AsB3O6 (C2) / r²SCAN / bulk modulus: 59 GPa
Ag2ZnCl4 (I-42m) / r²SCAN / bulk modulus: 12 GPa
Rb2TeO2F4 (C2/m) / SevenNet-0 (machine-learned potential) / bulk modulus: 15 GPa
Ga3B2As4Sb (R3m) / PET-OMat-S+D3(BJ) (machine-learned potential) / bulk modulus: 81 GPa
Lu5YO9 (P31m) / GGA-PBEsol / bulk modulus: 161 GPa
Sc3Al2AgSe8 (R3m) / GGA-PBEsol / bulk modulus: 68 GPa
HfAuCd2 (F-43m) / SevenNet-l3i5 (machine-learned potential) / bulk modulus: 111 GPa
SrMgSbH (P3m1) / GGA-PBEsol / bulk modulus: 34 GPa
Sr2ScLaIr (P4/mmm) / GGA-PBEsol / bulk modulus: 38 GPa
SnPbGe3Si3 (Pm) / GGA-PBEsol / bulk modulus: 62 GPa
Rb2ZnH4 (I4/mmm) / GGA-PBEsol / bulk modulus: 20 GPa
BaAuIn (P-6m2) / DFT-LDA / bulk modulus: 48 GPa
Ga3AlP3N (Amm2) / PET-OMAD-S (machine-learned potential) / bulk modulus: 94 GPa
Nb2WC2 (R3m) / PET-OMat-S (machine-learned potential) / bulk modulus: 262 GPa
ordered Sr1.5Ca0.5HgGe (P-4m2) / MACE-MPA-0 (machine-learned potential) / bulk modulus: 33 GPa
KGeSb (R3m) / PET-OMat-S (machine-learned potential) / bulk modulus: 24 GPa
H6O2ICl (R3m) / DFT-LDA (remark: doubtful: it relaxed to a cell whose proportions differ from the given one's by over 8%) / bulk modulus: 17 GPa
Ni2AuAl (P4/mmm) / HSE / bulk modulus: 183 GPa
AsSeCl (P2_1/m) / HSE06+D3(BJ) / bulk modulus: 26 GPa
SrCaF2Br2 (P-1) / SevenNet-0 (machine-learned potential) / bulk modulus: 22 GPa
ZnSnBi2 (I-42d) / PET-OMat-S (machine-learned potential) / bulk modulus: 35 GPa
BaLaRh2Ge2 (P4mm) / PET-OMAD-S (machine-learned potential) / bulk modulus: 59 GPa
IrIn2 (Fm-3m) / GGA-PBEsol / bulk modulus: 122 GPa
LaHBr2 (R3m) / rVV10 / bulk modulus: 28 GPa